We ran PBEsol ΔSCF on r²SCAN+rVV10 geometries on an F atom (bonded to Ti, and to Hf of the surface) of intact adsorbed TiF4 on a-HfO₂ functionalized with OH at 6.7 groups/nm² (areal coverage of 0.84 per square nanometer) (remark: its lab check passed, but had no case like this; one small patch, and a learned potential made the glass; partly dissociated, with a bond stretched by over 18%; a bond of the surface opens) and found that its core-level F 1s binding energy (from the vacuum level of the adsorbate-free surface, calibrated to one measured line) is 689.70 eV.